Computed values

reaction Rh(acac)(cod)* → Rh(CH3C(O)CHC(CH2)O)(cod)* + H* on Rh(111) precovered with 4.5 C2H5 per nm², 1.57 nm² cell, acac: acetylacetonate, cod: 1,5-cyclooctadiene
functional: harmonic transition-state theory on rev-vdW-DF2
remark: this method missed its lab check on clean surfaces' barriers; may be too fast, as any rise to the separated fragments isn't counted
log10 of the forward rate constant in s⁻¹ (200 °C): 3.5
log10 of the forward rate constant in s⁻¹ (300 °C): 5.1
log10 of the forward rate constant in s⁻¹ (400 °C): 6.2
log10 of the reaction probability per collision from the gas (300 °C, if the layer doesn't block it): -6.8

decomposition of surface-bound H2O to surface-bound OH and H on Ru(0001) with 2.0 coadsorbed CH2CHCHCH2 per nm², 1.02 nm² surface supercell
functional: harmonic transition-state theory on optB88-vdW//rev-vdW-DF2
remark: the same calculation in rev-vdW-DF2 missed its lab check on clean surfaces' barriers
log10 of the forward rate constant in s⁻¹ (200 °C): 7.4
log10 of the forward rate constant in s⁻¹ (300 °C): 8.2
log10 of the forward rate constant in s⁻¹ (400 °C): 8.9
log10 of the backward rate constant in s⁻¹ (300 °C, per site at unit coverages): 3.3

Ir(acac)3* -> Ir(CH3C(O)CC(CH3)O)(acac)2* + H* on Ir(211), NH precoverage 5.5 per nm², 1.82 nm² cell, acac: acetylacetonate
functional: harmonic transition-state theory on optB88-vdW//rev-vdW-DF2
remark: the same calculation in rev-vdW-DF2 missed its lab check on clean surfaces' barriers; the layer rearranges into a higher form than its reference, and a lower one may exist; the search may have missed a lower arrangement of the layer; may be too fast, as any rise to the separated fragments isn't counted
log10 of the forward rate constant in s⁻¹ (200 °C): 4.7
log10 of the forward rate constant in s⁻¹ (300 °C): 6.1
log10 of the forward rate constant in s⁻¹ (400 °C): 7.2

splitting of surface-bound Si2H6 into 2 surface-bound SiH3 fragments on molybdenum(110) with a pre-existing bromine coverage of 3.6 atoms per nm², 1.12 nm² surface supercell
functional: harmonic transition-state theory on r2SCAN+rVV10//rev-vdW-DF2
remark: the same calculation in rev-vdW-DF2 missed its lab check on clean surfaces' barriers; an adsorbate has partly split; it may split as it lands; the barrier may be far too high, as the path may not begin at the reactant's lowest pose; only an estimate, as no saddle converged
log10 of the forward rate constant in s⁻¹ (200 °C): 7.7
log10 of the forward rate constant in s⁻¹ (300 °C): 8.6
log10 of the forward rate constant in s⁻¹ (400 °C): 9.2